Simulation summary

Compound & Theory & Remark & Bond dissociation energy (BDE) at 0 K [eV] \\
\hline
the gas-phase dissociation Al(tBu)3 → Al(tBu)2 + tBu & B2GP-PLYP-D3(BJ)//ωB97X-D3(BJ) & not checked against measurements & 2.79 \\
dissociation of gaseous Ru(CO)$_{4}$(PH$_{3}$) into Ru(CO)$_{4}$ and PH$_{3}$ & B2GP-PLYP-D3(BJ)//ωB97X-D3(BJ) & not checked against measurements & 1.40 \\